r2SCAN+rVV10 run on monoclinic Sc3Tl2InS6 in C2/m (remark: doubtful) finished: average electron effective mass = 0.83 m₀
r2SCAN+D3(BJ) run on tetradymite-type Bi2Te2Se in R-3m finished: atomic volume = 32.9 Å³ per atom
RS-DDH run on Li2MnSnSe4 in I-4, -3% biaxial strain in the (001) plane finished: net magnetic moment μ = 0.00 μ_B/atom
evGW0@r2SCAN run on orthorhombic AlBP2 in Pmn2_1, under uniaxial strain of +1.6% in the [001] direction finished: calculated lowest direct band-gap energy E_dir = 1.599 eV